Computed values

compound & space group & theory & remark & ΔE$_{mix}$ vs. P4/mmm CsCaHF$_{2}$ and P4/mmm CsCaHCl$_{2}$ [meV atom⁻¹] \\
\hline
CsCaHClF & Pmmm & vdW-DF-cx & doubtful: the cell and its end members may not have kept one structure & 48.93 \\